Simulation summary

compound; system; theory; remark; E_th (thermochemical, 0 K) [eV]
gas-phase dissociative ionization of the ScCl3–pyridine complex to ScCl3⁺, free neutral pyridine and 2 electrons; py: pyridine; PBE0-D3(BJ)//ωB97X-D3(BJ); not checked against measurements; 12.45